Crystal, Space group, System, Method, Remark, Result
Zn in place of one Si atom 3.0 Å below the Si-terminated NiSi2(111) surface, -, -, BEEF-vdW on rescaled rev-vdW-DF2 geometries, the same calculation in rev-vdW-DF2 missed its lab check on pure metals, formation energy of substitutional Zn on the Si site (referenced to the elemental solids) -0.27 eV; E_segr from a like site at 4.6 Å depth to this site (negative if exothermic) 0.02 eV
a-InGaZnO4 at a low density of 5.53 g/cm³, -, "Ga atom (neighbours O at 1.80, 1.89 and 1.90 Å; H at 1.58 Å; nearest metal In at 3.05 Å; 1.58 Å from the defect) at an O vacancy holding one H (charge +1; as H on metal; the missing O was bonded to 1 In, 2 Ga and 1 Zn; nearest metals Ga at 1.7 Å, In at 2.5 Å, Ga at 2.6 Å, Zn at 2.7 Å and Ga at 3.4 Å)", r2SCAN ΔSCF, "not checked against measurements; a learned potential made the glass; without the cell's charged background, about 0.2 eV higher per unit of positive charge", gallium 2p core-level binding energy minus its mean value in the film without defects -0.29 eV
amorphous SiO2 with 4.1 OH per nm², -, "reaction [C2H3O2]* + Ru(EtCp)2 → EtCp* + [C2H3O2]Ru(EtCp) (Ru(EtCp)2 = bis(ethylcyclopentadienyl)ruthenium) at a full inhibitor layer of acetic acid (bound by AcOH + OH* → C2H3O2* + H2O; 3.4 per nm²), less one molecule per cell,, 1.45 nm² cell", rev-vdW-DF2//r2SCAN+rVV10, not checked against measurements; one patch of a glass that a learned potential made; the slab has a lower form, "reaction energy from the separated reactants to the adsorbed products 1.46 eV; overall reaction energy, separated reactants to separated products 2.70 eV"
monoclinic HfO2, P21/c, "Nb on Hf's site next to a vacancy of O, on the O site with 4 Hf neighbours at a mean 2.20 Å, net spin 0 μB at charge +1 and 1 μB at charge 0", DD-r2SCAN, the host also self-traps holes; such values missed their lab check, "vertical transition energy for radiative hole capture, initial charge state 0 3.39 eV; vertical photoionisation energy for hole release from charge state +1 5.12 eV"